First-principles data

At the PBEsol on HSE06 geometries level, Mo on Al's site in α-Al2O3 [R-3c] (charge -1, spin 1, about C3 symmetry, nucleus: Al with 6 O at 1.80 to 1.99 Å, 3.49 Å from the atom with the most spin, mean of 3 alike) shows a quadrupole coupling constant CQ(²⁷Al) of -4.40 MHz and a spin density integrated over the atom's Voronoi cell of 0.004 electrons.
At the PBEsol on HSE06 geometries level, substitutional Be on the Al site neighboring the N vacancy (BeAl–VN) in wurtzite aluminium nitride (charge -1, spin 1/2, about Cs symmetry, nucleus: Al with 3 N at 1.90 to 1.91 Å, with the most spin) shows a quadrupole coupling constant CQ(²⁷Al) of -1.30 MHz and a spin density integrated over the atom's Voronoi cell of 0.237 electrons.